DFT results

orthorhombic FeNi3 in Cmmm, No. 65 by DFT (r2SCAN) → stiffness matrix element C11 387 GPa, stiffness matrix element C12 161 GPa, stiffness matrix element C13 79.3 GPa, stiffness matrix element C22 295 GPa, stiffness matrix element C23 179 GPa, stiffness matrix element C33 355 GPa
hexagonal AgBiTeSe in P6_3mc, No. 186 by r²SCAN + SOC → valence-band spin-splitting energy 0.00 meV, conduction-band spin splitting 0.00 meV
hexagonal W2Rh3Ir3 in P-6m2, No. 187 by DFT (r2SCAN) → C_abs/V of a small sphere in water (400–700 nm) 5.8 μm²/μm³, C_abs/V of a small sphere in water (700–1350 nm) 3.1 μm²/μm³
monoclinic RhGeS in P2_1, No. 4 by DFT (r2SCAN) → stiffness matrix element C44 76.0 GPa, stiffness matrix element C55 77.9 GPa, stiffness matrix element C66 89.4 GPa, stiffness matrix element C15 12.6 GPa, stiffness matrix element C25 -17.2 GPa, stiffness matrix element C35 -25.3 GPa
monoclinic Ti3Mn5P4 in Pm, No. 6 by DFT (r2SCAN) → saturation magnetization 0.24 T, spin polarisation at the Fermi level -3 %
monoclinic Zr3Pd2Al4 in C2/m, No. 12 by DFT (r2SCAN) → C_abs/V of a small sphere in water (400–700 nm) 16 μm²/μm³, C_abs/V of a small sphere in water (700–1350 nm) 5.7 μm²/μm³
orthorhombic Y3Au2Ga9 in Immm, No. 71 by DFT (r2SCAN) → Ga 4p orbital occupancy per atom 2.2, centre of gravity of the occupied Ga 4p states with respect to the Fermi energy -3.86 eV
tetragonal FePd2Au2 in I4/mmm, No. 139 by DFT (r2SCAN) → CIE 1976 lightness 82, redness (a*) 3, CIE b* 4, CIE 1976 a,b chroma 5
rhombohedral HgCd2O3 in R-3m, No. 166 by DFT (r2SCAN) → E_f -0.98 eV per atom
orthorhombic MgNiIn2 in Cmcm, No. 63 by DFT (r2SCAN) → minimum nickel–indium bond distance d_min 2.66 angstrom, minimum magnesium–nickel bond distance d_min 2.77 angstrom
monoclinic Cu2Au7Al2 in C2/m, No. 12 by DFT (r2SCAN) → CIE 1976 lightness 84, redness (a*) 6, CIE b* 11, CIE 1976 a,b chroma 13
orthorhombic ZrNiP2 in Pnma, No. 62 by DFT (r2SCAN) → C_abs/V of a small sphere in water (400–700 nm) 13 μm²/μm³, C_abs/V of a small sphere in water (700–1350 nm) 5.6 μm²/μm³
monoclinic Ba2NpZrO6 in C2/m, No. 12 by DFT (r2SCAN) → E_f -3.50 eV per atom
rhombohedral Mg6Sb5 in R-3c, No. 167 by r²SCAN+rVV10 → E_f -0.34 eV per atom
Pt2NiSn in I4/mmm, 119Sn Mössbauer spectrum by DFT (r2SCAN) → isomeric shift of Sn referred to CaSnO3 or SnO2 1.13 mm/s, Sn quadrupole splitting 0.21 mm/s, zz component of the Sn electric-field-gradient tensor in its principal axis system -2.52 ×10²¹ V/m², Sn quadrupolar asymmetry parameter η_Q 0.00
monoclinic Cs2Li2CaI6 in C2/m, No. 12 by r²SCAN+rVV10 → magnitude of C_Q(Li) 0.205 MHz, maximum lithium nuclear quadrupole resonance (NQR) frequency 0.103 MHz, zz component of the Ca electric-field-gradient tensor in its principal axis system -0.62 ×10²¹ V/m², Ca quadrupolar asymmetry parameter η_Q 0.95, magnitude of C_Q(Ca) 0.609 MHz, maximum calcium nuclear quadrupole resonance (NQR) frequency 0.118 MHz